| Compound | Space group | Method | ΔE(VB1–VB2) [eV] |
|---|---|---|---|
| SrCaF4 | I41/amd | r²SCAN | 0.00 |
| C8H6O5Zn | C2/c, No. 15 | r2SCAN+rVV10 | 0.26 |
| Cs4RbCuSb2 | R-3m | r2SCAN+rVV10 | 0.25 |
| La2Th2S7 | Imm2 | r²SCAN | 0.05 |
| Sr6Si2NH | P21/c, No. 14 | r2SCAN+rVV10 | 0.00 |
| Ba2Te3O8 | C2/c, No. 15 | r2SCAN+rVV10 | 0.00 |
| RbHoSe2 | R-3m, No. 166 | r2SCAN+rVV10 | 0.00 |
| boyleite (ZnSO4·4H2O) | - | r2SCAN+rVV10 | 0.00 |